With r2SCAN meta-GGA, we obtain for Pr$_{2}$Fe$_{17}$N$_{3}$ [R$\bar{3}$m, rhombohedral] a states at the Fermi level of 0.34 per eV per atom.
With r2SCAN meta-GGA, we obtain for CuHf4S8 [F-43m] a states at the Fermi level of 0.25 per eV per atom.
With r2SCAN meta-GGA, we obtain for YMnRhGe$_{2}$ [I$\bar{4}$m2, tetragonal] a states at the Fermi level of 0.35 per eV per atom.
With r²SCAN+rVV10, we obtain for KIrP [P4/nmm, tetragonal] a states at the Fermi level of 0.47 per eV per atom.
With r2SCAN meta-GGA, we obtain for Ru$_{2}$MoGa [Fm$\bar{3}$m, cubic] a states at the Fermi level of 0.54 per eV per atom.
With r2SCAN meta-GGA, we obtain for WFe14Al [P4/mmm] a states at the Fermi level of 0.51 per eV per atom.
Calculations on Ti5MnRh6 [P2/m] with r2SCAN meta-GGA yield a states at the Fermi level of 0.75 per eV per atom.
With r2SCAN meta-GGA, we obtain for Ti$_{2}$Pt$_{2}$Zn [P4/mbm, tetragonal] a states at the Fermi level of 0.41 per eV per atom.
Calculations on IrGaB [Cmcm, orthorhombic] with r2SCAN meta-GGA yield a states at the Fermi level of 0.28 per eV per atom.
Calculations on V$_{5}$Fe$_{5}$Si$_{6}$ [Amm2, orthorhombic] with r2SCAN meta-GGA yield a states at the Fermi level of 0.54 per eV per atom.
Calculations on Ca$_{2}$CoCu$_{3}$Ge$_{4}$ [P$\bar{4}$m2, tetragonal] with r2SCAN meta-GGA yield a states at the Fermi level of 0.37 per eV per atom.
With r²SCAN+rVV10, we obtain for Sr$_{2}$InBi$_{5}$ [I4/mmm, tetragonal] a states at the Fermi level of 0.57 per eV per atom.
Calculations on Ba$_{3}$Ir$_{2}$Sn$_{4}$ [C2/m, monoclinic] with r2SCAN meta-GGA yield a states at the Fermi level of 0.53 per eV per atom.
With r2SCAN meta-GGA, we obtain for HoRhSi [Pnma, orthorhombic] a states at the Fermi level of 0.41 per eV per atom.
Calculations on ordered ZrSb$_{0.25}$As$_{0.25}$P$_{0.5}$ [P$\bar{6}$m2, hexagonal] with r2SCAN meta-GGA yield a states at the Fermi level of 0.25 per eV per atom.
With r2SCAN meta-GGA, we obtain for Sr$_{2}$Au$_{3}$AlSn$_{4}$ [P$\bar{4}$m2, tetragonal] a states at the Fermi level of 0.25 per eV per atom.